Simulation summary

formula; case; method; remark; segregation energy at the most favorable segregation site, referenced to the lowest-energy bulk Rh site (negative means segregation is favorable) [eV]
Sn-doped Σ9 (221)[1-10] symmetric tilt grain boundary in fcc Rh; 1.15 at/nm² of solute; GGA-PBEsol; the same calculation in r2SCAN missed its lab check; -0.29